DFT results

wurtzite aluminum nitride, (V(Al) + C(N)) complex, charge -1, spin 1/2, about Cs symmetry, nucleus: Al with 4 N at 1.87 to 1.89 Å, 1.87 Å from the atom with the most spin, mean of 2 alike | DD-PBE0 on HSE06 geometries (remark: this charge is never the stable one; the isotropic part lacks core polarization) | isotropic ²⁷Al hyperfine coupling a: -28.4 MHz | axial ²⁷Al hyperfine coupling b (A∥ = a + 2b): 1.29 MHz